Computed values

Compound  Symmetry  Method  Result
Ir₂NiCr₂  No. 12  DFT (r2SCAN)  magnitude of the Ni quadrupole coupling constant 6.49 MHz; position of the highest-frequency peak in the nickel NQR spectrum 3.34 MHz
Rh₃Mg₂Sb  No. 164  DFT (r2SCAN)  magnitude of the Sb quadrupole coupling constant 8.10 MHz; position of the highest-frequency peak in the antimony NQR spectrum 2.43 MHz
PuCuBaS₃  No. 63  DFT (r2SCAN)  magnitude of the Cu quadrupole coupling constant 9.07 MHz; position of the highest-frequency peak in the copper NQR spectrum 4.68 MHz
MgPdAu  P63/mmc  DFT (r2SCAN)  magnitude of the Pd quadrupole coupling constant 91.1 MHz; position of the highest-frequency peak in the palladium NQR spectrum 27.3 MHz
NaInAsO₄F  No. 15  DFT (r2SCAN)  magnitude of the In quadrupole coupling constant 148 MHz; position of the highest-frequency peak in the indium NQR spectrum 24.5 MHz; electric field gradient (EFG) Vzz at arsenic nuclei -1.60 ×10²¹ V/m²; As-site field-gradient asymmetry parameter 0.17; magnitude of the As quadrupole coupling constant 12.0 MHz; position of the highest-frequency peak in the arsenic NQR spectrum 6.05 MHz
Rh₃Ni₂Ca₂B₄  No. 69  DFT (r2SCAN)  magnitude of the Ni quadrupole coupling constant 9.04 MHz; position of the highest-frequency peak in the nickel NQR spectrum 4.52 MHz; electric field gradient (EFG) Vzz at boron nuclei 0.86 ×10²¹ V/m²; B-site field-gradient asymmetry parameter 0.70; magnitude of the B quadrupole coupling constant 0.843 MHz; position of the highest-frequency peak in the boron NQR spectrum 0.454 MHz
FrCeCuS3  Cmcm  r2SCAN+rVV10  magnitude of the Cu quadrupole coupling constant 2.64 MHz; position of the highest-frequency peak in the copper NQR spectrum 1.49 MHz
CoSbP  No. 61  DFT (r2SCAN)  magnitude of the Sb quadrupole coupling constant 129 MHz; position of the highest-frequency peak in the antimony NQR spectrum 37.0 MHz; electric field gradient (EFG) Vzz at phosphorus nuclei -6.87 ×10²¹ V/m²; P-site field-gradient asymmetry parameter 0.38
Au₃SrGe  No. 107  DFT (r2SCAN)  magnitude of the Ge quadrupole coupling constant 4.08 MHz; position of the highest-frequency peak in the germanium NQR spectrum 0.680 MHz
C₉H₉BrCuN₅  No. 2  r2SCAN+rVV10  magnitude of the Br quadrupole coupling constant 142 MHz; position of the highest-frequency peak in the bromine NQR spectrum 71.6 MHz
CoNiMg₆O₈  No. 123  r2SCAN+U  magnitude of the Co quadrupole coupling constant 109 MHz; position of the highest-frequency peak in the cobalt NQR spectrum 23.0 MHz
PtGaO2  R-3m  DFT (r2SCAN)  magnitude of the O quadrupole coupling constant 3.66 MHz; position of the highest-frequency peak in the oxygen NQR spectrum 1.10 MHz
AlCuPd₃  No. 63  DFT (r2SCAN)  magnitude of the Al quadrupole coupling constant 0.905 MHz; position of the highest-frequency peak in the aluminum NQR spectrum 0.270 MHz
CaZnGe  Pnma  DFT (r2SCAN)  magnitude of the Zn quadrupole coupling constant 9.75 MHz; position of the highest-frequency peak in the zinc NQR spectrum 2.92 MHz; electric field gradient (EFG) Vzz at germanium nuclei -4.11 ×10²¹ V/m²; Ge-site field-gradient asymmetry parameter 0.99; magnitude of the Ge quadrupole coupling constant 19.5 MHz; position of the highest-frequency peak in the germanium NQR spectrum 2.98 MHz
Al₄Ga₃Ba  No. 123  DFT (r2SCAN)  magnitude of the Al quadrupole coupling constant 6.16 MHz; position of the highest-frequency peak in the aluminum NQR spectrum 1.82 MHz
CrIn₂ZnCl₆  No. 8  r2SCAN+U+rVV10  magnitude of the Cr quadrupole coupling constant 19.8 MHz; position of the highest-frequency peak in the chromium NQR spectrum 9.92 MHz